DFT results

DFT-PBEsol predicts that tetragonal GaZnZr4 [#124] has a density of states within about 0.4 eV of the Fermi level of 1.130 states/eV per atom.
hybrid DFT (HSE06) gives TiMoSiC3 [P3m1] a density of states within about 0.4 eV of the Fermi level of 0.167 states/eV per atom.
DFT-PBEsol gives Li replacing Nb in A15 GeNb3 [#223] (1 in 24) a density of states within about 0.4 eV of the Fermi level of 0.937 states/eV per atom.
DFT (r2SCAN) predicts that tetragonal CoHfO6Sr2 [#139] has a density of states within about 0.4 eV of the Fermi level of 0.342 states/eV per atom, a spin polarisation near the Fermi level of -91.45 % and a largest spin moment on one atom of 0.720 μB.